Simulation summary

GGA-PBEsol run on VTi8 in I4/mmm, #139 finished: mean atomic volume = 16 Å³/atom